Formula, Symmetry, Theory, Result, experimental value
orthorhombic Pd8In2P, Immm, r²SCAN, occupation n_3p per P atom 3.4; occupied P 3p band center relative to the Fermi level -5.17 eV, -
Tm3AuO6, P-1, r²SCAN, energy separation between the two highest valence bands 0.28 eV, -
tetragonal Sc4TiAl3, P4/mmm, r²SCAN, net magnetization 0.5 μB per atom, -
orthorhombic Ba3Zn9Ga2, Immm, r²SCAN, reflectivity (450 nm) 50 %; reflectivity (550 nm) 57 %; reflectivity (633 nm) 59 %; reflectivity (650 nm) 60 %, -
monoclinic Li4ZrS4, C2/m, r²SCAN, hole effective mass along [010] 0.30 m₀; effective hole mass along the ab-plane normal 1.5 m₀; hole effective mass along [100] 3.2 m₀, -
Cs3Ag2SrBr9, P-3m1, r2SCAN+rVV10, silver 4d density of states at the Fermi energy per eV per silver atom 0.63; strontium 4d density of states at the Fermi energy per eV per strontium atom 0.083; bromine 4p density of states at the Fermi energy per eV per bromine atom 0.33, -
monoclinic Sr3CaLa2Te6, C2/m, HSE, computed SOC-corrected band gap 0.00 eV, -
Ta2Te3Se, P-6m2, r2SCAN+rVV10, 11 component of the elastic stiffness tensor in Voigt notation 126 GPa; 12 component of the elastic stiffness tensor in Voigt notation 34.5 GPa; 13 component of the elastic stiffness tensor in Voigt notation 9.6 GPa; 33 component of the elastic stiffness tensor in Voigt notation 46.3 GPa; 44 component of the elastic stiffness tensor in Voigt notation 12.1 GPa, -
C12H18MoS6, P-1, r2SCAN+rVV10, electron density-of-states effective mass 4.3 m₀; conduction-band effective DOS at 300 K 2.2e+20 cm^-3; energy separation to the next conduction band 0.00 eV; mh 18 m₀; mdh* 11 m₀; VB effective density of states at 300 K 8.8e+20 cm^-3, -
C42H30N2O2, P-1, r2SCAN+rVV10, effective hole mass along a direction 14° from the a axis 4.2 m₀; hole effective mass at 18° from [1−10] 9.5 m₀; mh* (16° from c*) 23 m₀, -
monoclinic KPbTiCl6, Cc, HSE, maximum absolute local magnetic moment on Ti (atomic-sphere integration) 0.81 μ_B, -
SrEuCmNbO6, P-1, r²SCAN, V/N 14 Å^3/atom, -
orthorhombic strontium tellurite (SrTeO3), Pnma, r2SCAN+SOC, "bandgap (r2SCAN, SOC included) 3.90 eV", -
monoclinic TaAsO4, Pc, r²SCAN, occupation n_2p per O atom 4.9; occupied O 2p band centre relative to the VBM -3.62 eV, -
monoclinic HgSb2Se4, C2/m, r2SCAN+rVV10, V/N 28 Å^3/atom, -
tetragonal ZrPtAg, I4mm, r²SCAN, zirconium 4d density of states at the Fermi energy per eV per zirconium atom 0.60; platinum 5d density of states at the Fermi energy per eV per platinum atom 0.14; silver 4d density of states at the Fermi energy per eV per silver atom 0.023, -
ferric vanadate-IV, -, GW (G₀W₀@r2SCAN), computed min. direct gap 2.24 eV; computed SOC-corrected band gap 2.14 eV; renormalisation factor Z at the valence-band maximum 0.70; QP renormalization factor Z_CBM 0.64, "FeVO4 (P-1): optical gap = 2.1 eV; FeVO4 (phase I, P-1): band gap = 2.1 eV"
Na2SnH2F8, C2/m, HSE, computed energy gap 7.8 eV, -
La2Ni5Cu5, Pmmm, r²SCAN, 11 component of the elastic stiffness tensor in Voigt notation 239 GPa; 12 component of the elastic stiffness tensor in Voigt notation 86.0 GPa; 13 component of the elastic stiffness tensor in Voigt notation 89.3 GPa; 22 component of the elastic stiffness tensor in Voigt notation 184 GPa; 23 component of the elastic stiffness tensor in Voigt notation 101 GPa; 33 component of the elastic stiffness tensor in Voigt notation 194 GPa, -
Li2HfTiRh2Ge2, P-4m2, r²SCAN, energy above the convex hull 0.0 meV per atom; cohesive energy (E_coh) 4.87 eV per atom; theoretical density 8.63 g/cm^3; formation energy per atom including spin-orbit coupling -0.766 eV per atom, -
monoclinic Co2ClF3, C2/m, r2SCAN+U+rVV10 shifted to the HSE06 gap, refractive index n at 589 nm for polarisation normal to (100) 1.59; refractive index nc at 589 nm 1.64; refractive index along the b axis at 589 nm 1.65, -
orthorhombic NiPd5Al2, Pbam, r²SCAN, nickel 3d density of states at the Fermi energy per eV per nickel atom 1.45; palladium 4d density of states at the Fermi energy per eV per palladium atom 0.27; aluminum 3p density of states at the Fermi energy per eV per aluminum atom 0.18, -
tetragonal USiSe, I4/mmm, r²SCAN, U-site μ_spin magnitude (incl. SOC) 1.80 μ_B; net spin moment μS from a spin-orbit calculation 1.89 μB per formula unit, -
Rb4SnSiSe6, P1, r2SCAN+rVV10, average QTAIM atomic volume of Rb 29.8 Å3; average QTAIM atomic volume of Sn 21.6 Å3; average QTAIM atomic volume of Si 8.8 Å3; average QTAIM atomic volume of Se 43.5 Å3, -